First-principles data

PBEsol run on Al3NP2 (space group P63mc) finished: arithmetic mean of the Voigt and Reuss shear moduli = 46.33 GPa, Hill-averaged Young's modulus = 120.8 GPa, elastic stiffness coefficient c11 = 159.1 GPa, elastic stiffness coefficient c12 = 70.91 GPa, elastic stiffness coefficient c13 = 62.54 GPa, elastic stiffness coefficient c33 = 219.2 GPa
PBEsol run on Ga4SbAsBi2 (space group I-4) finished: arithmetic mean of the Voigt and Reuss shear moduli = 27.35 GPa, Hill-averaged Young's modulus = 69.30 GPa, maximum zone-centre vibrational frequency of the computational cell = 233.4 cm-1, mixing enthalpy with respect to I-42d Ga2SbBi and I-42d Ga2AsBi = 4.410 meV atom⁻¹, Voigt-Reuss-Hill Poisson ratio ν_VRH = 0.267, isotropic aggregate VP = 3.628 km s⁻¹
PBEsol run on Mg2Au4Se3S5 (space group P1) finished: arithmetic mean of the Voigt and Reuss shear moduli = 26.28 GPa, Hill-averaged Young's modulus = 69.51 GPa, maximum zone-centre vibrational frequency of the computational cell = 359.0 cm-1, mixing enthalpy with respect to I41/a MgAu2Se4 and I41/a MgAu2S4 = 4.277 meV atom⁻¹, Voigt-Reuss-Hill Poisson ratio ν_VRH = 0.323, isotropic aggregate VP = 3.693 km s⁻¹
PET-OMat-S (machine-learned potential) run on MgCd2ZnSe4 (space group Amm2) finished: arithmetic mean of the Voigt and Reuss shear moduli = 18.28 GPa, Hill-averaged Young's modulus = 48.47 GPa, Voigt-Reuss-Hill Poisson ratio ν_VRH = 0.326, isotropic aggregate VP = 3.857 km s⁻¹, transverse sound velocity vt of the polycrystalline aggregate = 1.960 km s⁻¹, Debye temperature from elastic constants = 216.6 K
SevenNet-l3i5 (machine-learned potential) run on Mo2NbSi2 (space group P4/mbm) finished: arithmetic mean of the Voigt and Reuss shear moduli = 71.19 GPa, Hill-averaged Young's modulus = 192.2 GPa, elastic stiffness coefficient c11 = 294.3 GPa, elastic stiffness coefficient c12 = 173.0 GPa, elastic stiffness coefficient c13 = 180.2 GPa, elastic stiffness coefficient c33 = 267.3 GPa
MACE-MPA-0 (machine-learned potential) run on CsNaIn2O2 (space group Cm) finished: arithmetic mean of the Voigt and Reuss shear moduli = 10.73 GPa, Hill-averaged Young's modulus = 27.80 GPa, Voigt-Reuss-Hill Poisson ratio ν_VRH = 0.296, isotropic aggregate VP = 2.925 km s⁻¹, transverse sound velocity vt of the polycrystalline aggregate = 1.575 km s⁻¹, Debye temperature from elastic constants = 175.1 K
PET-OMat-S (machine-learned potential) run on CsMg2Cd2P3 (space group P4mm) finished: arithmetic mean of the Voigt and Reuss shear moduli = 17.32 GPa, Hill-averaged Young's modulus = 43.48 GPa, elastic stiffness coefficient c11 = 79.88 GPa, elastic stiffness coefficient c12 = 16.41 GPa, elastic stiffness coefficient c13 = 11.34 GPa, elastic stiffness coefficient c33 = 42.27 GPa
r²SCAN run on AlRhF6 (space group R-3) finished: arithmetic mean of the Voigt and Reuss shear moduli = 50.99 GPa, Hill-averaged Young's modulus = 117.9 GPa, maximum zone-centre vibrational frequency of the computational cell = 662.4 cm-1, mixing enthalpy with respect to R-3c RhF3 and R-3c AlF3 = 41.18 meV atom⁻¹, Voigt-Reuss-Hill Poisson ratio ν_VRH = 0.156, isotropic aggregate VP = 5.235 km s⁻¹
EAM (force field) run on FeCo4Ni (space group P3m1) finished: arithmetic mean of the Voigt and Reuss shear moduli = 60.00 GPa, Hill-averaged Young's modulus = 161.4 GPa, elastic stiffness coefficient c11 = 253.3 GPa, elastic stiffness coefficient c12 = 158.0 GPa, elastic stiffness coefficient c13 = 103.3 GPa, elastic stiffness coefficient c33 = 323.4 GPa
PET-OMAD-S (machine-learned potential) run on TaTi4C5 (space group I4/m) finished: arithmetic mean of the Voigt and Reuss shear moduli = 169.8 GPa, Hill-averaged Young's modulus = 417.7 GPa, elastic stiffness coefficient c11 = 523.9 GPa, elastic stiffness coefficient c12 = 139.1 GPa, elastic stiffness coefficient c13 = 108.5 GPa, elastic stiffness coefficient c33 = 563.7 GPa
MACE-MPA-0 (machine-learned potential) run on LiIr2Ge2 (space group I4/mmm) finished: arithmetic mean of the Voigt and Reuss shear moduli = 30.21 GPa, Hill-averaged Young's modulus = 82.69 GPa, elastic stiffness coefficient c11 = 167.3 GPa, elastic stiffness coefficient c12 = 91.72 GPa, elastic stiffness coefficient c13 = 75.49 GPa, elastic stiffness coefficient c33 = 133.8 GPa
SevenNet-l3i5 (machine-learned potential) run on Hf4CN3 (space group Amm2) finished: arithmetic mean of the Voigt and Reuss shear moduli = 68.59 GPa, Hill-averaged Young's modulus = 187.9 GPa, Voigt-Reuss-Hill Poisson ratio ν_VRH = 0.369, isotropic aggregate VP = 5.088 km s⁻¹, transverse sound velocity vt of the polycrystalline aggregate = 2.316 km s⁻¹, Debye temperature from elastic constants = 335.2 K